{"formula": "Mg3CdSn2O8", "sg": "Pm", "xc": "HSE06+BSE", "589 nm refractive index with excitonic contributions included": 1.954}
{"formula": "fluorite-type magnesium difluoride", "sg": "#225", "observed": "MgF2 (P42/mnm): refractive index = 1.38 (approximate)", "xc": "HSE06+BSE", "589 nm refractive index with excitonic contributions included": 1.482}
{"formula": "Cs3FrH4O4", "sg": "#1", "xc": "HSE06+BSE", "589 nm refractive index with excitonic contributions included": 1.808}
{"formula": "dicalcium stannate", "sg": "#139", "xc": "HSE06+BSE", "589 nm refractive index with excitonic contributions included": 2.019}
{"formula": "SiCN2", "sg": "#31", "xc": "HSE06+BSE", "589 nm refractive index with excitonic contributions included": 2.334}
{"formula": "B1 aluminium nitride", "observed": "AlN (P63mc): refractive index = 2.15 (at 413.3 nm)", "xc": "HSE06+BSE", "589 nm refractive index with excitonic contributions included": 2.228}
{"formula": "orthorhombic CaGe2O5", "xc": "HSE06+BSE", "589 nm refractive index with excitonic contributions included": 1.976}
{"formula": "BaNaSF", "sg": "P4/nmm", "xc": "HSE06+BSE", "589 nm refractive index with excitonic contributions included": 2.107}
{"formula": "pyrochlore-type indium pyrosilicate", "xc": "HSE06+BSE", "589 nm refractive index with excitonic contributions included": 1.982}
{"formula": "ordered Mg0.75Cd0.25S", "sg": "#215", "xc": "HSE06+BSE", "589 nm refractive index with excitonic contributions included": 2.316}
{"formula": "hafnium dioxide", "sg": "#125", "observed": "HfO2 (phase not stated): refractive index = 1.95 (infrared)", "xc": "HSE06+BSE", "589 nm refractive index with excitonic contributions included": 2.283}
{"formula": "Al4LuLa3O12", "sg": "#229", "xc": "HSE06+BSE", "589 nm refractive index with excitonic contributions included": 2.152}
{"formula": "α-Zn3BPO7", "xc": "HSE06+BSE", "589 nm refractive index with excitonic contributions included": 1.765}
{"formula": "dibarium germanate", "sg": "#40", "observed": "Ba2GeO4 (orthorhombic, Pnma): refractive index = 1.83 (at 589 nm, least principal value)", "xc": "HSE06+BSE", "589 nm refractive index with excitonic contributions included": 1.893}
{"formula": "9R-barium metasilicate", "observed": "BaSiO3 (P212121): refractive index = 1.67", "xc": "HSE06+BSE", "589 nm refractive index with excitonic contributions included": 1.997}
{"formula": "MgCa3F8", "sg": "#221", "xc": "HSE06+BSE", "589 nm refractive index with excitonic contributions included": 1.560}